When zinc-blende AlAs [F-43m] (+1.6% biaxial strain in the (111) plane, other dimensions held) is calculated with PBEsol, the mean nearest-neighbour distance is 2.476 Å, the minimum first-shell distance around As is 2.476 Å and the longest As–X distance (X = first-shell neighbor) is 2.492 Å.